formula	space group	system	theory	remark	result
gaseous (dimethylamino)silane (SiH3(NMe2))	-	C atom (bonded to 3 H and N; one of 2 alike), isolated molecule	all-electron r2SCAN ΔSCF on r2SCAN+rVV10 geometries	-	core-level C 1s binding-energy shift (relative to C bonded to 4 H in gaseous CH4) 0.69 eV
solution-phase Si-Si bond oxidation of SiF3-SiH3 (Si cluster model, oxidizer: H2SO5, solvent: water)	-	3 extra explicit H2O, preassociated etchant at 1 mol/L, multistep oxidation	PBE0-D3(BJ)/SMD//B3LYP-D4	this method missed its lab check; the change with temperature is unreliable	log10 of the Eyring rate per bond in s⁻¹ (80 °C, 1 mol/L of preassociated etchant) 2.1; log10 of the Eyring rate per bond in s⁻¹ (130 °C, 1 mol/L of preassociated etchant) 2.2
tetragonal BaTiO3	P4mm	potassium-for-titanium substitution	HSE06	the perfect host is probably unstable at 0 K; this charge state isn't settled	distance from the K atom to its nearest neighbour, O (charge +1) 2.41 Å; displacement of the K atom from the lattice site (charge +1) 0.44 Å; distance from the K atom to its nearest neighbour, O (charge -3) 2.30 Å; displacement of the K atom from the lattice site (charge -3) 0.07 Å
InN(000-1):H	-	reaction GaCl3(g) + H* → GaCl2* + HCl(g) (exchange with a surface group; the molecule's Cl atom bonds to the surface group's H atom, and the rest of the molecule stays on the surface) at a surface N atom, three-quarters of the surface atoms H-terminated, A = 1.30 nm² per cell	r2SCAN+rVV10	not checked against measurements	adsorption energy before reaction (negative if bound) -3.52 eV; reaction energy (from the separated reactants to the separated products) -0.26 eV; reaction energy (from the separated reactants to the adsorbed products, before desorption) -0.68 eV; desorption energy of the gaseous product 0.41 eV
the reaction TiCpCl3(g) + 7/2 SiH3N(CH3)2(g) → TiSi2(s) + CpH(g) + 7/2 CH3NCH2(g) + 3/2 SiCl2(g) + 13/2 H2(g)	-	-	r2SCAN+rVV10//rev-vdW-DF2	this method missed its lab check, putting depositions too far uphill	electronic reaction energy 9.01 eV; reaction free energy with each gas at 1 bar (200 °C) 3.25 eV; reaction free energy with each gas at 1 bar (300 °C) 2.23 eV; reaction free energy with each gas at 1 bar (400 °C) 1.20 eV
corundum (Al2O3)	-	rhenium-for-aluminum substitution, charge +1, spin 3/2, about C3 symmetry, nucleus: O with 3 Al at 1.88 to 2.07 Å and 1 Re at 2.02 Å, 2.02 Å from the atom with the most spin, mean of 3 alike	HSE06	-	isotropic ¹⁷O hyperfine coupling a -1.42 MHz; axial ¹⁷O hyperfine coupling b (A∥ = a + 2b) 2.23 MHz; quadrupole coupling eQVzz/h of ¹⁷O 2.85 MHz; field-gradient asymmetry η 0.65; net spin on the atom (in its Voronoi cell) 0.081 electrons; net p spin on the atom (in its PAW sphere) 0.031 electrons
hydroxylated bixbyite In2O3(111), with 3.4 bridging OH per nm²	-	C atom (in C12H33HfN4; bonded to 3 H and N; C-N 1.46 Å; one of 3 alike) of reacted Hf(NEtMe)4 (turned into C12H33HfN4 (with H from the slab, on O)), coverage 0.56 per nm²	r2SCAN ΔSCF on r2SCAN+rVV10 geometries	its lab check passed, but had no case like this; other products may be lower	core-level C 1s binding energy (from the vacuum level of the adsorbate-free surface, calibrated to one measured line) 289.97 eV
gas-phase dissociative electron attachment e⁻ + As(NEt2)2(OH) → As(NEt2)(OH) + NEt2⁻	-	-	ωB97M-V//ωB97X-D3(BJ)	not checked against measurements	thermochemical threshold energy at 0 K 1.86 eV
F in-diffusion at Ni/Si-terminated NiSi(010)	-	lattice parameters ordered b < a < c, most weakly bound atom from the F adlayer of 5.2 atoms nm⁻² (3 per cell), remaining adatoms untouched on the surface, moving from its lowest-energy site at 0–2.15 Å depth to its lowest-energy site at 2.15–4.3 Å depth	RPBE on rescaled rev-vdW-DF2 geometries	not checked against measurements; a host atom moved far off its site; metastable, as a structure with a displaced host atom lies lower; a whole plane shifted sideways, so it may depend on the slab's size	overall barrier (without zero-point energy) 1.16 eV
wurtzite ZnO	-	defect pair of a silver-for-zinc substitution and a nitrogen-for-oxygen substitution, charge +1, spin 1/2, about Cs symmetry, nucleus: Ag with 1 N at 2.12 Å, 2 O at 2.32 to 2.33 Å and 1 Zn at 2.71 Å, part of the defect, 2.12 Å from the atom with the most spin	r2SCAN on HSE06 geometries	transition-metal guests' couplings missed their lab check; this charge is never the stable one; the ground state is unsure; the orbital term is left out, and may be large	axial ¹⁰⁷Ag hyperfine coupling b (A∥ = a + 2b) 8.09 MHz
m-HfO2	-	defect pair of a magnesium-for-hafnium substitution and hydrogen in an interstitial position, M_tot = 1 μ_B at q = -2, M_tot = 0 μ_B at q = -3, metastable state at q = -2	HISS	one charge is never the lowest (negative U); the pair isn't bound at some charges; one vibration describes it poorly; such values missed their lab check	Huang Rhys factor (charge -2, from the geometry of charge -3) 23; effective phonon energy (charge -2, along the -2/-3 configuration coordinate) 92 meV; Huang Rhys factor (charge -3, from the geometry of charge -2) 68; effective phonon energy (charge -3, along the -2/-3 configuration coordinate) 49 meV
reaction Rh(EtCp)(chd)* → Rh(cyclo[C(CHCH3)CHCHCHCH])(chd)* + H* on Rh(111) precovered with 5.7 NH per nm²	-	1.57 nm² cell, chd: 1,3-cyclohexadiene	optB88-vdW//rev-vdW-DF2	the same calculation in rev-vdW-DF2 missed its lab check on clean surfaces' barriers; the barrier may be too high, as the path starts above the reactants' lowest state; it binds differently on the clean surface	energy of the transition state less that on the clean surface, both relative to the gas 1.34 eV
Mo3Al	Pm-3n	vacancy-assisted niobium migration, Mo-site substitutional–vacancy pair, vacancy also on the Mo site	r2SCAN	not checked against measurements	solute-vacancy binding energy (positive if they attract) 0.17 eV
ZrO2(-111) (monoclinic, clean surface)	-	gain peak (mostly the antisymmetric C-H stretch of CH3 bonded to Si) in the infrared difference spectrum (after less before, reacting groups only, field normal to the surface, 20 cm-1 line width) of the step SiMe3(NMe2) → SiMe3* + NMe2*, supercell cross-section 1.3 nm²	r2SCAN+rVV10	not checked against measurements; the product may have lower forms	infrared intensity gained (per cell, as that of one line of the same height) 21 km/mol
amorphous In-Zn-O with In:Zn = 1:3	-	In atom (bonded to 4 O and 1 H; to 5 O without the defect; 1.87 Å from the defect) at an O vacancy holding two H (charge 0; as two H on metals; the missing O was bonded to 3 In and 1 Zn; nearest metals In at 1.7 Å, Zn at 2.3 Å, In at 2.4 Å, In at 2.7 Å and In at 3.6 Å)	HSE06 on r2SCAN geometries	such values missed their lab check, which had only other elements; a learned potential made the glass; the sign means little, as η is near 1	quadrupole coupling C_Q of ¹¹⁵In -258 MHz
ordered ZnSe0.25S0.75	P-43m	iron in an interstitial position, ordered alloy	r2SCAN	-	distance from the Fe atom to its nearest neighbour, S (charge +3) 2.28 Å; distance from the Fe atom to its nearest neighbour, S (charge +2) 2.33 Å; distance from the Fe atom to its nearest neighbour, S (charge +1) 2.35 Å; distance from the Fe atom to its nearest neighbour, S (charge 0) 2.30 Å